| Formula | Symmetry | Case | Method | Result | measured |
|---|---|---|---|---|---|
| FeOBr | P3m1 | - | r2SCAN+U+rVV10 | calculated density 5.03 g/cc; E_hull (compound itself excluded from the hull) 250 meV/atom | - |
| Au2AgTiP5 | No. 6 | - | r2SCAN+rVV10 | calculated density 7.54 g/cc; E_hull (compound itself excluded from the hull) 97 meV/atom; cohesive energy 4.01 eV per atom; density of states at the Fermi level 0.24 per eV per atom | - |
| TiSe3 | P21/m | no spin | r2SCAN+rVV10 | calculated density 5.44 g/cc; cohesive energy 4.22 eV per atom | - |
| AlZnSbSe | No. 160 | - | r2SCAN+rVV10 | calculated density 4.69 g/cc; E_hull (compound itself excluded from the hull) 33 meV/atom; cohesive energy 3.23 eV per atom | - |
| PbNaCs4NS3 | No. 14 | - | r2SCAN | calculated density 3.95 g/cc; E_hull (compound itself excluded from the hull) 62 meV/atom; cohesive energy 3.00 eV per atom | - |
| TaTe2 | No. 12 | NM calculation | r2SCAN+rVV10 | calculated density 9.08 g/cc; cohesive energy 4.86 eV per atom; density of states at the Fermi level 0.45 per eV per atom | TaTe2 (monoclinic, C2/m): density 9.4 g/cm³ (298 K) |
| Mg2Sc2Se5 | P-3m1 | - | r2SCAN+rVV10 | calculated density 3.83 g/cc; cohesive energy 4.37 eV per atom | - |
| AgMoBaP3 | No. 6 | - | r2SCAN | calculated density 5.41 g/cc; E_hull (compound itself excluded from the hull) 76 meV/atom; cohesive energy 4.11 eV per atom; density of states at the Fermi level 0.20 per eV per atom | - |
| GaBa2O3 | No. 2 | - | r2SCAN | calculated density 5.74 g/cc; E_hull (compound itself excluded from the hull) 14 meV/atom; cohesive energy 5.11 eV per atom | - |
| MnTe2 | No. 58 | - | r2SCAN | calculated density 6.00 g/cc; E_hull (compound itself excluded from the hull) 26 meV/atom; density of states at the Fermi level 0.16 per eV per atom | MnTe2 (Pa-3): density 6.15 g/cm³ (from lattice constant) |
| Pd4MnH | No. 21 | - | r2SCAN | calculated density 10.23 g/cc; E_hull (compound itself excluded from the hull) 21 meV/atom; cohesive energy 3.93 eV per atom; density of states at the Fermi level 0.55 per eV per atom | - |
| FeMnY2O6 | No. 14 | - | r2SCAN | calculated density 5.69 g/cc; cohesive energy 6.23 eV per atom | - |
| Bi2Ba2OSe4 | No. 12 | - | r2SCAN | calculated density 6.08 g/cc; E_hull (compound itself excluded from the hull) 36 meV/atom; cohesive energy 3.88 eV per atom | - |
| CuLuO3 | No. 19 | - | r2SCAN+U | calculated density 8.02 g/cc; E_hull (compound itself excluded from the hull) 64 meV/atom | - |
| Pt2BaO5 | No. 2 | - | r2SCAN | calculated density 8.17 g/cc; E_hull (compound itself excluded from the hull) 19 meV/atom; cohesive energy 4.75 eV per atom | - |
| Mo2NbO6 | No. 7 | - | r2SCAN+U | calculated density 5.93 g/cc; E_hull (compound itself excluded from the hull) 9 meV/atom | - |